Simulation summary

Task: estimate the CAM-B3LYP result for a Pt-on-Mn substitution in Sr3MnN3 (#63) (1 of 4 replaced) (remark: doubtful: the result may owe much to the strain of another method's geometry).
Answer: calculated maximum gap around the Fermi energy 3.277 eV and calculated ε(lowest unoccupied) − ε(highest occupied) 3.277 eV

Q: What does GW (G0W0 from r2SCAN) give for neutral interstitial Se in HgZnSe2 (#31) (32 atoms per supercell)?
A: The calculated maximum gap around the Fermi energy is 0.531 eV and the calculated ε(lowest unoccupied) − ε(highest occupied) is 0.531 eV.

Task: estimate the PBEsol result for a neutral Au vacancy in Ca2AuO2Br (R-3m) (24-atom cell).
Answer: calculated maximum gap around the Fermi energy 2.794 eV and calculated ε(lowest unoccupied) − ε(highest occupied) 0.000 eV

Task: estimate the r2SCAN result for GeSi7 (#121).
Answer: calculated maximum gap around the Fermi energy 0.681 eV and calculated ε(lowest unoccupied) − ε(highest occupied) 0.681 eV